When substitutional iridium on the tantalum site (Ir_{Ta}) in wolframite indium tantalate (1/4 substitution) is calculated with r2SCAN (remark: doubtful), the largest spin moment on one atom is 0.913 μB. We ran r2SCAN+rVV10 on AuSi15C16 (No. 8) and found that its largest spin moment on one atom is 0.384 μB. When a neutral vacancy on the hydrogen sublattice (V_{H}) (site 3 of 4) in ZnN2H4Te (No. 4) (32 atoms per supercell) is calculated with LDA (remark: doubtful: differences from other cells or methods may come from unequal k-meshes, smearings or other settings), the largest spin moment on one atom is 0.586 μB. We ran r2SCAN+SOC on CoO8Cl2 (No. 148) and found that its largest spin moment on one atom is 2.710 μB and its largest orbital moment on one atom, in size is 0.087 μB. We ran r2SCAN+rVV10 on AgFeZr2F11 (No. 12) and found that its largest spin moment on one atom is 3.579 μB. When MnSbS2Cl (No. 62) is calculated with r2SCAN (remark: not the ground state), the largest spin moment on one atom is 4.494 μB. When BaVS2O8 (No. 148) is calculated with PBEsol, the largest spin moment on one atom is 2.365 μB. When CsTiTe2 (001) (No. 15) (film thickness 11.8 Å) is calculated with r2SCAN+D3(BJ), the largest spin moment on one atom is 1.014 μB.